Computed values

| formula | symmetry | functional | calculated band gap [eV] |
|---|---|---|---|
| TcSrO<sub>3</sub> | Cmc2<sub>1</sub>, #36 | DFT (r2SCAN) | 1.46 |
| lanthanum manganese iridium nitride La2MnIrN4 | P3121 | DFT (r2SCAN) | 0.00 |
| AsTeCl | P3c1, #158 | r2SCAN+rVV10 | 1.50 |
| Ga<sub>5</sub>ScAs | P4/nmm, #129 | DFT (r2SCAN) | 0.00 |
| AlZn<sub>2</sub>Ni | Pmma, #51 | DFT (r2SCAN) | 0.00 |
| AlInTeS | P3m1, #156 | hybrid DFT (HSE06) | 0.00 |
| Mo<sub>5</sub>S<sub>16</sub> | P1, #1 | hybrid DFT (HSE06) | 1.95 |
| LiAsN<sub>2</sub> | I-42d, #122 | hybrid DFT (HSE06) | 5.06 |
| Pb3PoS2 | R-3m | r2SCAN+rVV10 | 0.06 |
| LiC<sub>2</sub>F<sub>14</sub>P | R3, #146 | GW (G₀W₀@r2SCAN) | 13.87 |
| Rb3S2F | P63/m | GW (G₀W₀@HSE06) | 4.58 |
| TiGeO<sub>4</sub> | Cmmm, #65 | hybrid DFT (HSE06) | 2.90 |
| InPtFeO<sub>5</sub> | Cc, #9 | r2SCAN+U | 1.17 |
| Pd2HgPb | Fm-3m | hybrid DFT (HSE06) | 0.00 |
| Na13Sn4TcO18 | C2 | hybrid DFT (HSE06) | 1.32 |
| Si3As2 | P63/mmc | DD-r2SCANH with spin-orbit coupling | 2.10 |
| Pd<sub>2</sub>Te | P-62m, #189 | DFT (r2SCAN) | 0.00 |
| Ni2SiO4 | Pnma | DFT (r2SCAN) | 2.65 |
| AgCu<sub>5</sub>Co<sub>4</sub>La<sub>2</sub> | Cmmm, #65 | DFT (r2SCAN) | 0.00 |
| Mn<sub>3</sub>LiK<sub>4</sub>H<sub>12</sub> | Im-3m, #229 | DFT (r2SCAN) | 0.00 |
| VNbO<sub>5</sub> | Pnma, #62 | DFT (r2SCAN) | 2.88 |
| ZnMg<sub>2</sub>O<sub>3</sub> | Immm, #71 | hybrid DFT (HSE06) | 4.76 |
| HfZn<sub>3</sub>PN<sub>5</sub> | Cm, #8 | r2SCAN+rVV10 | 2.12 |
| Cu3In3Ga2P2S6 | Cm | r2SCAN+rVV10 | 0.80 |